- amorphous InGaZnO_x (In/Ga/Zn molar ratio 2/3/1), In atom (bonded to 5 O; to 6 O without the defect; 2.80 Å from the defect) at an O vacancy holding one H (charge -1; as H on metal; the missing O was bonded to 1 In, 2 Ga and 1 Zn; nearest metals Zn at 1.5 Å, Ga at 1.8 Å, Ga at 2.1 Å, Zn at 2.6 Å and In at 3.6 Å): LAK on r2SCAN geometries (remark: such values missed their lab check, which had only other elements; a learned potential made the glass; metals trap two of the electrons, and in HSE06 such forms are almost never as stable as charge +1) nuclear quadrupole interaction constant C_Q(¹¹⁵In) 163 MHz
- low-density amorphous structure of InGaZnO4 at 5.53 grams per cubic centimetre, In atom (bonded to 6 O; 2.78 Å from the defect) at interstitial H (charge -1; as a hydroxyl; nearest metals In at 2.5 Å, Ga at 2.6 Å, In at 2.8 Å, In at 2.8 Å and Zn at 2.9 Å): DFT (r2SCAN) (remark: such values missed their lab check, which had only other elements; a learned potential made the glass; it may ionize in a larger cell; metals trap two of the electrons, and in HSE06 such forms are almost never as stable as charge +1) nuclear quadrupole interaction constant C_Q(¹¹⁵In) 273 MHz, electric field gradient asymmetry parameter 0.89
- amorphous InGaZnO_x (In/Ga/Zn molar ratio 4/1/1), In atom (bonded to 5 O and 1 H; to 6 O without the defect; 1.96 Å from the defect) at an O vacancy holding one H (charge +1; as H on metal; the missing O was bonded to 3 In and 1 Ga; nearest metals In at 2.2 Å, In at 2.3 Å, Zn at 2.8 Å, In at 2.8 Å and Ga at 3.3 Å): LAK on r2SCAN geometries (remark: such values missed their lab check, which had only other elements; a learned potential made the glass) nuclear quadrupole interaction constant C_Q(¹¹⁵In) 108 MHz
- amorphous In-Ga-Zn oxide (In:Ga:Zn = 2:1:2), In atom (bonded to 6 O at 2.11 to 2.30 Å), defect-free, quenched sample 3: LAK on r2SCAN geometries (remark: such values missed their lab check, which had only other elements; a learned potential made the glass) nuclear quadrupole interaction constant C_Q(¹¹⁵In) 191 MHz
- amorphous InGaZnO_x (In/Ga/Zn molar ratio 5/1/6), In atom (bonded to 5 O; 3.78 Å from the defect) at interstitial H (charge +1; as a hydroxyl; nearest metals Zn at 2.3 Å, Zn at 2.5 Å, In at 2.5 Å, In at 2.7 Å and In at 2.9 Å): HSE06 on r2SCAN geometries (remark: such values missed their lab check, which had only other elements; a learned potential made the glass) nuclear quadrupole interaction constant C_Q(¹¹⁵In) -229 MHz
- amorphous InGaZnO_x (In/Ga/Zn molar ratio 2/2/1), In atom (bonded to 6 O at 2.13 to 2.35 Å), pristine, quenched model 3: HSE06 on r2SCAN geometries (remark: such values missed their lab check, which had only other elements; a learned potential made the glass) nuclear quadrupole interaction constant C_Q(¹¹⁵In) 143 MHz
- amorphous oxide of In and Ga in the atomic ratio 3:1, In atom (bonded to 5 O; 2.90 Å from the defect) at interstitial H (charge +1; as a hydroxyl; nearest metals In at 2.5 Å, In at 2.7 Å, In at 2.7 Å, In at 2.9 Å and In at 3.0 Å): HSE06 on r2SCAN geometries (remark: such values missed their lab check, which had only other elements; a learned potential made the glass; includes a lasting rearrangement of the glass) nuclear quadrupole interaction constant C_Q(¹¹⁵In) 259 MHz
- amorphous In-Ga-Zn oxide (In:Ga:Zn = 2:1:3), In atom (bonded to 6 O; 3.34 Å from the defect) at an O vacancy (charge +2; the missing O was bonded to 2 In and 1 Zn; nearest metals Zn at 2.1 Å, In at 2.2 Å, In at 2.3 Å, In at 3.3 Å and Zn at 3.5 Å): DFT (r2SCAN) (remark: such values missed their lab check, which had only other elements; a learned potential made the glass; the sign means little, as η is near 1) nuclear quadrupole interaction constant C_Q(¹¹⁵In) -208 MHz, electric field gradient asymmetry parameter 0.94
- amorphous InGaZnO_x (In/Ga/Zn molar ratio 2/1/1), In atom (neighbours O at 2.05, 2.15, 2.20 and 2.20 Å; H at 1.80 Å; nearest metal In at 3.28 Å; 1.8 Å from the defect) at interstitial H (charge -1; as H on metal; nearest metals In at 1.8 Å, Ga at 2.4 Å, In at 2.6 Å, In at 3.2 Å and Zn at 3.4 Å): HSE06 on r2SCAN geometries (remark: such values missed their lab check, which had only other elements; a learned potential made the glass; usually not the lowest form at this charge; includes a lasting rearrangement of the glass) nuclear quadrupole interaction constant C_Q(¹¹⁵In) -244 MHz, electric field gradient asymmetry parameter 0.27
- amorphous InGaZnO_x (In/Ga/Zn molar ratio 10/1/1), In atom (bonded to 5 O; to 6 O without the defect; 2.30 Å from the defect) at an O vacancy (charge 0; the missing O was bonded to 4 In; nearest metals In at 1.9 Å, In at 2.1 Å, In at 2.3 Å, In at 2.3 Å and In at 3.4 Å): DFT (r2SCAN) (remark: such values missed their lab check, which had only other elements; a learned potential made the glass) nuclear quadrupole interaction constant C_Q(¹¹⁵In) 280 MHz, electric field gradient asymmetry parameter 0.73
- In2O3 with an amorphous structure, In atom (bonded to 5 O at 2.06 to 2.47 Å), pristine, quenched model 3: HSE06 on r2SCAN geometries (remark: such values missed their lab check, which had only other elements; a learned potential made the glass; the sign means little, as η is near 1) nuclear quadrupole interaction constant C_Q(¹¹⁵In) -239 MHz
- amorphous InGaZnO_x (In/Ga/Zn molar ratio 1/1/2), In atom (bonded to 5 O at 2.08 to 2.27 Å), pristine, quenched model 3: HSE06 on r2SCAN geometries (remark: such values missed their lab check, which had only other elements; a learned potential made the glass) nuclear quadrupole interaction constant C_Q(¹¹⁵In) -112 MHz